Calculated properties

## trigonal LiNbO3
DFT (PBE) results
remark: doubtful: it includes the strain energy of another functional's geometry
formation energy: -2.52 eV/atom
lab value: formation enthalpy = -1365.2 kJ/mol (hexagonal, 298 K)

## orthorhombic ordered Zr0.5Ti0.5Si (100) (space group Pmn21), 3.7 Å film
DFT (PBEsol) results
work function: 4.09 eV

## CuAl, (110)-cut slab, about 10 Å thick, with Bi for the outermost Al
r2SCAN meta-GGA results
computed bandgap energy: 0.00 eV

## tetragonal ordered ZnSe0.8Te0.2 (100) (space group I-4m2), 8.1 Å film
DFT (PBEsol) results
electron affinity χ: 3.75 eV